First-principles data

Calculations on the complex formed by a C atom occupying an O lattice site and a vacancy on the O sublattice (C_O–V_O) in baddeleyite (ZrO2) (charge -1, spin 1/2, on the O site with 4 Zr at a mean 2.21 Å and the O site with 3 Zr at a mean 2.09 Å, about C1 symmetry, nucleus: Zr with 6 O at 2.10 to 2.30 Å and 1 C at 2.19 Å, 6.19 Å from the atom with the most spin) with HSE06 (remark: hardly checked against measurements for such a metal; the orbital term is left out, and may be large; the isotropic part lacks core polarization) yield a Zr-91 spin-dipolar hyperfine constant A_dip (A∥ = A_iso + 2A_dip) of -1.38 MHz.